[r2SCAN meta-GGA] orthorhombic Ca2Pd2Bi(011) surface (Immm, orthorhombic): workfunction = 4.16 eV
[r²SCAN+rVV10] cubic Ba2BiInO6 (Fm-3m, cubic): net magnetization = 0.00 μB/atom
[r2SCAN meta-GGA] tetragonal Pr5GeSi2 (I4/mcm, tetragonal) (remark: 4f moments left out): net magnetization = 0.12 μB/atom
[r²SCAN+U] orthorhombic Zn2CoV2O8 (Cmce, orthorhombic): minimum optical phonon frequency at q = 0 = 105 cm^-1
[r²SCAN, Reuss's bound at 300 K] Li4PbO4 (Cmcm): r2SCAN-calculated K_Reuss at 300 K = 65.6 GPa
[r2SCAN meta-GGA] triclinic AcBN2 (P-1, triclinic): net magnetization = 0.00 μB/atom
[Boltzmann equation in r²SCAN+rVV10, with As's mass set to 31] monoclinic CrAsSe3 (C2/m, monoclinic), temperature: 300, mass of: As, mass: 31.0 (remark: without scattering by spins): κ_L along b at 300 K (r2SCAN, phonon BTE, modified mass for one element) = 7.42 W/m·K, c-axis lattice thermal conductivity at 300 K from the Boltzmann transport equation in r2SCAN with the atomic mass of one element altered = 6.99 W/m·K
[r²SCAN, for the best-conducting or the mean polarisation] cubic LiRuIn2 (Fm-3m, cubic) (remark: above a zero of ε1 at 3.08 eV that is too damped to count): lowest plasmon energy ħω_p (highest-conductivity or averaged polarization) = 11.67 eV
[r2SCAN meta-GGA] tetragonal Zr3P(130) surface (P42/n, tetragonal): surface energy γ = 1.94 J/m^2
[HSE06 hybrid DFT] ZrTi3In2N2 (P3m1): computed energy band gap = 0.00 eV
[r2SCAN meta-GGA] antiperovskite Mn3CuN (Pm-3m), (111) surface: surface energy γ = 1.93 J/m^2
[r2SCAN meta-GGA] tetragonal Zr8Al(001) surface (I4/mmm, tetragonal): workfunction = 3.69 eV
[r2SCAN meta-GGA] monoclinic PrPd3Sb2 (C2/m, monoclinic): shear modulus of elasticity = 33 GPa, Young's modulus = 90 GPa
[r²SCAN+rVV10] tetragonal MgCdZn2S4(102) surface (I-42m, tetragonal): ionisation energy = 6.42 eV
[r2SCAN meta-GGA] orthorhombic Sc3Sb2As (Immm, orthorhombic): bulk modulus K = 76 GPa
[HSE06 hybrid DFT] monoclinic Al4GeO8 (C2/m, monoclinic): net magnetization = 0.00 μB/atom